{"compound": "SrLaAuSe2S", "space_group": "Cmcm, orthorhombic", "method": "r²SCAN+rVV10", "dω/dP of the highest-frequency phonon [cm-1/GPa]": 6.2, "mode Grüneisen parameter γ(ω_max)": 1.38, "minimum of −∂ln ω_i/∂ln V over modes with ω_i ≥ 50 cm-1": 0.7, "K [GPa]": 55}
{"compound": "half-Heusler ZrRhSb", "method": "DFT-r2SCAN", "dω/dP of the highest-frequency phonon [cm-1/GPa]": 2.9, "mode Grüneisen parameter γ(ω_max)": 2.09, "minimum of −∂ln ω_i/∂ln V over modes with ω_i ≥ 50 cm-1": 1.85, "K [GPa]": 149}
{"compound": "AuCu3-type TmTl3", "method": "DFT-r2SCAN", "dω/dP of the highest-frequency phonon [cm-1/GPa]": 4.0, "mode Grüneisen parameter γ(ω_max)": 2.20, "minimum of −∂ln ω_i/∂ln V over modes with ω_i ≥ 50 cm-1": 2.2, "K [GPa]": 56}
{"compound": "FeCo4Al5", "space_group": "P4/mmm", "method": "DFT-r2SCAN", "dω/dP of the highest-frequency phonon [cm-1/GPa]": 4.2, "mode Grüneisen parameter γ(ω_max)": 1.68, "minimum of −∂ln ω_i/∂ln V over modes with ω_i ≥ 50 cm-1": 1.47, "K [GPa]": 163}
{"compound": "BaAg2SnSe4", "space_group": "I222, orthorhombic", "method": "r²SCAN+rVV10", "dω/dP of the highest-frequency phonon [cm-1/GPa]": 5.0, "mode Grüneisen parameter γ(ω_max)": 0.72, "minimum of −∂ln ω_i/∂ln V over modes with ω_i ≥ 50 cm-1": -0.19, "K [GPa]": 34}
{"compound": "Cu3CrSe4", "space_group": "P-43m, cubic", "method": "DFT-r2SCAN", "dω/dP of the highest-frequency phonon [cm-1/GPa]": 1.2, "mode Grüneisen parameter γ(ω_max)": 0.14, "minimum of −∂ln ω_i/∂ln V over modes with ω_i ≥ 50 cm-1": -0.6, "K [GPa]": 37}
{"compound": "Ca2CoSi2O7", "space_group": "P-421m", "method": "r²SCAN+U", "dω/dP of the highest-frequency phonon [cm-1/GPa]": 7.1, "mode Grüneisen parameter γ(ω_max)": 0.67, "minimum of −∂ln ω_i/∂ln V over modes with ω_i ≥ 50 cm-1": 0.08, "K [GPa]": 97}
{"compound": "Hf6ON", "space_group": "R-3, rhombohedral", "method": "DFT-r2SCAN", "dω/dP of the highest-frequency phonon [cm-1/GPa]": 4.4, "mode Grüneisen parameter γ(ω_max)": 1.32, "minimum of −∂ln ω_i/∂ln V over modes with ω_i ≥ 50 cm-1": 0.8, "K [GPa]": 159}
{"compound": "LiSmGe", "space_group": "P-62m", "method": "DFT-r2SCAN", "dω/dP of the highest-frequency phonon [cm-1/GPa]": 7.4, "mode Grüneisen parameter γ(ω_max)": 1.21, "minimum of −∂ln ω_i/∂ln V over modes with ω_i ≥ 50 cm-1": 0.4, "K [GPa]": 60}
{"compound": "Cu2HgSnTe4", "space_group": "I-42m, tetragonal", "method": "r²SCAN+rVV10", "dω/dP of the highest-frequency phonon [cm-1/GPa]": 5.4, "mode Grüneisen parameter γ(ω_max)": 1.46, "minimum of −∂ln ω_i/∂ln V over modes with ω_i ≥ 50 cm-1": -0.7, "K [GPa]": 52}
{"compound": "MgV2O4", "space_group": "I41/a, tetragonal", "method": "r²SCAN+U", "dω/dP of the highest-frequency phonon [cm-1/GPa]": 4.9, "mode Grüneisen parameter γ(ω_max)": 1.29, "minimum of −∂ln ω_i/∂ln V over modes with ω_i ≥ 50 cm-1": -0.73, "K [GPa]": 177}
{"compound": "LaZnSbO", "space_group": "P4/nmm, tetragonal", "method": "DFT-r2SCAN", "dω/dP of the highest-frequency phonon [cm-1/GPa]": 3.6, "mode Grüneisen parameter γ(ω_max)": 0.59, "minimum of −∂ln ω_i/∂ln V over modes with ω_i ≥ 50 cm-1": 0.59, "K [GPa]": 64}